Computed values

| Formula | Symmetry | Case | Functional | Result |
|---|---|---|---|---|
| orthorhombic chromium(III) tantalate | Cmmm | - | r2SCAN+U | total magnetic moment per atom 0.00 Bohr magnetons per atom |
| tetragonal Sr₃Mn₂O₇ | I4/mmm | - | derived from displacements and Berry phases for the dielectric response (r2SCAN) | lowest IR-active phonon frequency 185 1/cm |
| orthorhombic PbLa₂Ti₄O₁₂ | Amm2 | - | HSE06, of the electrons alone, at long wavelengths | Δn 0.053; refractive index n 2.320 |
| Ca3SiO | Pnma | (100) surface | DFT (r2SCAN) | γ_surf 0.84 J m-2 |